LC-ωPBE-D3(BJ)/SMD//B3LYP-D4 gives Si-O bond cleavage in Si(OH)F2-OH by HF2⁻ in aqueous solution (explicit solvation by 3 further H2O, 1 mol dm⁻³ etchant, by an associative mechanism) (remark: this method missed its lab check) a Gibbs free energy of activation ΔG‡ at 25 °C for the greatest climb from the reactants or any previously reached minimum of 31.4 kJ/mol and a lg(k/s⁻¹) per bond from Eyring theory at 25 °C and c(etchant) = 1 mol/L of 7.3.
ωB97M-V/C-PCM//B3LYP-D4 predicts that Si–N bond cleavage in Si(NH2)(OH)2-NH2 (a silicon nitride cluster model) by HF2⁻ with NH4⁺ in aqueous solution (1 M pre-complexed etchant, +3 explicit H2O, associative route) (remark: this method missed its lab check; ωB97M-V's Si-N barriers are far below those from measured etch rates) has a Gibbs free energy of activation ΔG‡ at 25 °C for the greatest climb from the reactants or any previously reached minimum of 29.9 kJ/mol and a decadic logarithm of the Eyring–Polanyi rate per bond in s⁻¹ at 25 °C with the pre-formed etchant complex at 1 mol dm⁻³ of 7.6.
ωB97M-V/C-PCM//B3LYP-D4 gives the aqueous Si(GeH3)2(OH)-GeH3 + HF + H3O⁺ reaction (Si–Ge cleavage, SiGe cluster model) (3 extra explicit H2O, [preassociated etchant] = 1 M, associative alternative to the lowest-energy path found) (remark: this method missed its lab check; ωB97M-V's barriers for Ge and SiGe are far above those from measured etch rates) a Gibbs free energy of activation ΔG‡ at 25 °C for the greatest climb from the reactants or any previously reached minimum of 124.8 kJ/mol.
r2SCAN-D4/SMD//B3LYP-D4 predicts that the wet-etch step in which aqueous F⁻ breaks the Hf-O bond of the HfO2 cluster model Hf(OH)3-OHf(OH)3 (plus 2 explicit H2O, etchant conc. 1 M, route beginning with attachment of the incoming group to the metal) (remark: this method missed its lab check; the metal has fewer neighbors than in many solids, so may react far more easily than its film; the metal may hold too few waters; ωB97M-V's barriers on metals are below measured ones; forms with a further bridge, which can be much lower, were left out) has a Gibbs free energy of activation ΔG‡ at 25 °C for the greatest climb from the reactants or any previously reached minimum of 48.8 kJ/mol and a lg(k/s⁻¹) per bond from Eyring theory at 25 °C and c(etchant) = 1 mol/L of 4.2.
ωB97M-V/SMD//B3LYP-D4 predicts that NH4⁺-assisted Ge–Si cleavage by aqueous HF2⁻ in the Ge(SiH3)2(OH)-SiH3 model of SiGe (3 extra waters included explicitly, relative to the preassociated etchant at 1 M, direct path without adduct, other than the lowest found) (remark: this method missed its lab check; ωB97M-V's barriers for Ge and SiGe are far above those from measured etch rates) has a Gibbs free energy of activation ΔG‡ at 25 °C for the greatest climb from the reactants or any previously reached minimum of 160.9 kJ/mol.
r2SCAN-D4/SMD//B3LYP-D4 gives the attack of H3PO4(aq) that breaks the Si–N bond of SiF3-N(SiH3)2 (a cluster representing silicon nitride) (explicit solvation by 2 further H2O, 1 mol dm⁻³ etchant, by an associative mechanism) (remark: this method missed its lab check; ωB97M-V's Si-N barriers are far below those from measured etch rates) a Gibbs free energy of activation ΔG‡ at 25 °C for the greatest climb from the reactants or any previously reached minimum of 40.3 kJ/mol and a lg(k/s⁻¹) per bond from Eyring theory at 25 °C and c(etchant) = 1 mol/L of 5.7.
PBE0-D3(BJ)/SMD//B3LYP-D4 predicts that the oxidation of the Si-Si bond in the silicon cluster model SiH(OH)2-SiH3 by aqueous H2O2/HF (3 more explicit waters, c(etchant) = 1 mol/L, etchant preassembled, oxidation in multiple steps) (remark: this method missed its lab check) has a Gibbs free energy of activation ΔG‡ at 25 °C for the greatest climb from the reactants or any previously reached minimum of 73.5 kJ/mol and a decadic logarithm of the Eyring–Polanyi rate per bond in s⁻¹ at 25 °C with the pre-formed etchant complex at 1 mol dm⁻³ of -0.1.
LC-ωPBE-D3(BJ)/SMD//B3LYP-D4 predicts that breaking of the Hf–O bond of cluster Hf(OH)3–OAl(OH)2(H2O) (model of doped or mixed HfO2) by H2O2 in water without cleaving the O–O bond of H2O2 (+3 explicit H₂O, c(etchant) = 1 mol/L, metal first coordinates the entering group, alternative to the most favorable path found) (remark: this method missed its lab check; the metal has fewer neighbors than in many solids, so may react far more easily than its film; the metal may hold too few waters; ωB97M-V's barriers on metals are below measured ones; forms with a further bridge, which can be much lower, were left out) has a Gibbs free energy of activation ΔG‡ at 25 °C for the greatest climb from the reactants or any previously reached minimum of 55.6 kJ/mol.
r2SCAN-D4/SMD//B3LYP-D4 predicts that the cleavage of the Ge–Ge bond in GeH2(GeH3)-GeH3 (Ge cluster model) by F⁻ in aqueous solution (extra explicit waters: 6, etchant: 1 M, mechanism: direct (no adduct), path: alternative to the lowest found) (remark: this method missed its lab check; rough, as a constrained structure stands in for a saddle; ωB97M-V's barriers for Ge and SiGe are far above those from measured etch rates) has a Gibbs free energy of activation ΔG‡ at 25 °C for the greatest climb from the reactants or any previously reached minimum of 144.9 kJ/mol.
LC-ωPBE-D3(BJ)/SMD//B3LYP-D4 gives the aqueous cleavage of the Si-H bond of Si(SiH3)2F-H (a cluster model of silicon) by NH2O⁻ (3 further explicit waters, etchant at 1 mol/L, an alternative to the lowest path found, associative path) (remark: this method missed its lab check; rough, as a constrained structure stands in for a saddle) a Gibbs free energy of activation ΔG‡ at 25 °C for the greatest climb from the reactants or any previously reached minimum of 85.3 kJ/mol.
DLPNO-CCSD(T)/CBS//B3LYP-D4 plus ωB97M-V/SMD solvation gives the aqueous oxidation of the Si-P bond of Si(OH)3-PH2 (a cluster model of phosphorus-doped silicon) by HO2⁻ (3 further explicit waters, etchant at 1 mol/L, multistep oxidation) (remark: this method missed its lab check) a Gibbs free energy of activation ΔG‡ at 25 °C for the greatest climb from the reactants or any previously reached minimum of 40.4 kJ/mol and a lg(k/s⁻¹) per bond from Eyring theory at 25 °C and c(etchant) = 1 mol/L of 5.7.
ωB97M-V/C-PCM//B3LYP-D4 predicts that the Si–N bond-breaking reaction between H2F3⁻ and a cluster mimicking silicon nitride (Si(NHSiH3)(NH2)2-NH2) under aqueous conditions (3 additional explicit water molecules, 1 M etchant, associative pathway, not the lowest path found) (remark: this method missed its lab check; ωB97M-V's Si-N barriers are far below those from measured etch rates) has a Gibbs free energy of activation ΔG‡ at 25 °C for the greatest climb from the reactants or any previously reached minimum of 33.8 kJ/mol.
PBE0-D3(BJ)/SMD//B3LYP-D4 predicts that the aqueous cleavage of the Si-O bond of Si(NH2)(OH)2-OSiH3 (a cluster model of silicon oxynitride) by OH⁻ with N(CH3)4⁺ (3 further explicit waters, etchant at 1 mol/L, its parts already together, associative path) (remark: this method missed its lab check) has a Gibbs free energy of activation ΔG‡ at 25 °C for the greatest climb from the reactants or any previously reached minimum of 59.3 kJ/mol and a decadic logarithm of the Eyring–Polanyi rate per bond in s⁻¹ at 25 °C with the pre-formed etchant complex at 1 mol dm⁻³ of 2.4.
PBE0-D3(BJ)/SMD//B3LYP-D4 predicts that the wet-etch step in which aqueous F⁻ breaks the In-O bond of the In2O3 cluster model In(OH)2(H2O)-OIn(OH)2(H2O) (plus 3 explicit H2O, etchant conc. 1 M, route beginning with attachment of the incoming group to the metal) (remark: this method missed its lab check; the metal has fewer neighbors than in many solids, so may react far more easily than its film; the metal may hold too few waters; ωB97M-V's barriers on metals are below measured ones; forms with a further bridge, which can be much lower, were left out) has a Gibbs free energy of activation ΔG‡ at 25 °C for the greatest climb from the reactants or any previously reached minimum of 31.9 kJ/mol and a lg(k/s⁻¹) per bond from Eyring theory at 25 °C and c(etchant) = 1 mol/L of 7.2.
LC-ωPBE-D3(BJ)/SMD//B3LYP-D4 gives the aqueous cleavage of the Ti-N bond of Ti(OH)3-NHTi(OH)3 (a cluster model of the oxidised surface of a nitride of Ti) by water (helped by NH3) (3 further explicit waters, etchant at 1 mol/L, hydrolysis) (remark: this method missed its lab check; the metal has fewer neighbors than in many solids, so may react far more easily than its film; the metal may hold too few waters; ωB97M-V's barriers on metals are below measured ones; forms with a further bridge, which can be much lower, were left out) a Gibbs free energy of activation ΔG‡ at 25 °C for the greatest climb from the reactants or any previously reached minimum of 24.0 kJ/mol and a lg(k/s⁻¹) per bond from Eyring theory at 25 °C and c(etchant) = 1 mol/L of 8.6.
LC-ωPBE-D3(BJ)/SMD//B3LYP-D4 predicts that the aqueous cleavage of the Ge-Ge bond of GeH3-GeH3 (a cluster model of germanium) by OH⁻ with N(CH3)4⁺ (3 further explicit waters, etchant at 1 mol/L, its parts already together, direct path with no adduct) (remark: this method missed its lab check; a structure keeps a stray imaginary mode; ωB97M-V's barriers for Ge and SiGe are far above those from measured etch rates) has a Gibbs free energy of activation ΔG‡ at 25 °C for the greatest climb from the reactants or any previously reached minimum of 106.5 kJ/mol and a decadic logarithm of the Eyring–Polanyi rate per bond in s⁻¹ at 25 °C with the pre-formed etchant complex at 1 mol dm⁻³ of -5.9.
ωB97M-V/C-PCM//B3LYP-D4 gives the aqueous AlCl2(H2O)-AsH2 + H3PO4 reaction (Al–As cleavage, AlAs cluster model) (plus 3 explicit H2O, etchant conc. 1 M, route beginning with attachment of the incoming group to the metal) (remark: this method missed its lab check; the metal has fewer neighbors than in many solids, so may react far more easily than its film; the metal may hold too few waters; ωB97M-V's barriers on metals are below measured ones) a Gibbs free energy of activation ΔG‡ at 25 °C for the greatest climb from the reactants or any previously reached minimum of 65.2 kJ/mol and a lg(k/s⁻¹) per bond from Eyring theory at 25 °C and c(etchant) = 1 mol/L of 1.4.
r2SCAN-D4/SMD//B3LYP-D4 predicts that the aqueous cleavage of the Si-C bond of SiF3-C6H5 (a cluster model of a low-k film, as made or after a plasma) by HF (3 further explicit waters, etchant at 1 mol/L, associative path) (remark: this method missed its lab check) has a Gibbs free energy of activation ΔG‡ at 25 °C for the greatest climb from the reactants or any previously reached minimum of 93.3 kJ/mol and a lg(k/s⁻¹) per bond from Eyring theory at 25 °C and c(etchant) = 1 mol/L of -3.6.
PBE0-D3(BJ)/SMD//B3LYP-D4 gives the aqueous cleavage of the Si-O bond of Si(NH2)2(OH)-OSiH3 (a cluster model of silicon oxynitride) by HF with HCl (3 further explicit waters, etchant at 1 mol/L, its parts already together, associative path) (remark: this method missed its lab check; probably overstates the barrier, as another protonated group would leave first; another path, with a much lower barrier, may be taken instead) a Gibbs free energy of activation ΔG‡ at 25 °C for the greatest climb from the reactants or any previously reached minimum of 35.6 kJ/mol and a decadic logarithm of the Eyring–Polanyi rate per bond in s⁻¹ at 25 °C with the pre-formed etchant complex at 1 mol dm⁻³ of 6.6.
ωB97M-V/SMD//B3LYP-D4 gives the wet-etch step in which aqueous HF2⁻ breaks the Si-N bond of the SiBN cluster model Si(NH2)3-NHBH2 (explicit solvation by 3 further H2O, 1 mol dm⁻³ etchant, by an associative mechanism) (remark: this method missed its lab check; probably overstates the barrier, as another protonated group would leave first; ωB97M-V's Si-N barriers are far below those from measured etch rates) a ΔG‡ at 25 °C (maximum rise in G from the reactants or any prior on- or off-path minimum) of 80.3 kJ/mol, a lg(k/s⁻¹) per bond from Eyring theory at 25 °C and c(etchant) = 1 mol/L of -1.3 and a dilute-limit log k at 25 °C (k = second-order Eyring rate constant per bond in M⁻¹ s⁻¹) of 2.3.
ωB97M-V/C-PCM//B3LYP-D4 predicts that Si-H bond oxidation by H2O2 in aqueous solution (Si cluster model Si(SiH3)3-H) (one-step oxidation pathway at c_etchant = 1 M, model with 3 additional explicit H₂O) (remark: this method missed its lab check) has a Gibbs free energy of activation ΔG‡ at 25 °C for the greatest climb from the reactants or any previously reached minimum of 151.1 kJ/mol and a lg(k/s⁻¹) per bond from Eyring theory at 25 °C and c(etchant) = 1 mol/L of -13.7.
r2SCAN-D4/SMD//B3LYP-D4 predicts that the attack of OH⁻(aq) that breaks the Ge–O bond of GeF3-OSi(OH)3 (a cluster representing germanium silicate) (explicit solvation by 3 further H2O, 1 mol dm⁻³ etchant, by an associative mechanism) (remark: this method missed its lab check) has a Gibbs free energy of activation ΔG‡ at 25 °C for the greatest climb from the reactants or any previously reached minimum of 30.7 kJ/mol and a lg(k/s⁻¹) per bond from Eyring theory at 25 °C and c(etchant) = 1 mol/L of 7.4.
LC-ωPBE-D3(BJ)/SMD//B3LYP-D4 gives the wet-etch step in which aqueous F⁻ breaks the Sn-O bond of the SnO2 cluster model SnF3-OSn(OH)3 (+3 explicit H₂O, c(etchant) = 1 mol/L, metal first coordinates the entering group, alternative to the most favorable path found) (remark: this method missed its lab check; the metal has fewer neighbors than in many solids, so may react far more easily than its film; the metal may hold too few waters; ωB97M-V's barriers on metals are below measured ones; forms with a further bridge, which can be much lower, were left out) a Gibbs free energy of activation ΔG‡ at 25 °C for the greatest climb from the reactants or any previously reached minimum of 92.1 kJ/mol.
ωB97M-V/C-PCM//B3LYP-D4 gives the wet-etch step in which aqueous HF2⁻ breaks the Ge-O bond of the GeO2 cluster model Ge(OH)3-OGe(OH)3 (1 extra explicit H2O, 1 M etchant, associative mechanism) (remark: this method missed its lab check; with so few waters the barrier may be far off) a Gibbs free energy of activation ΔG‡ at 25 °C for the greatest climb from the reactants or any previously reached minimum of 21.2 kJ/mol and a lg(k/s⁻¹) per bond from Eyring theory at 25 °C and c(etchant) = 1 mol/L of 9.1.